Computed values

According to HSE06 on r²SCAN geometries, an O atom (bonded to 1 In and 2 Ga; 3.58 Å from the defect) at an O vacancy holding two H (charge 0; as two H on metals; the missing O was bonded to 2 In and 2 Zn; nearest metals Zn at 1.8 Å, Zn at 2.0 Å, In at 2.2 Å, Ga at 3.4 Å and Ga at 3.5 Å) in amorphous InGaZnO₄ generated with a cooling rate of 270 K/ps (remark: such values missed their lab check; a learned potential made the glass; includes a lasting rearrangement of the glass) has a quadrupole coupling C_Q of ¹⁷O of 4.47 MHz.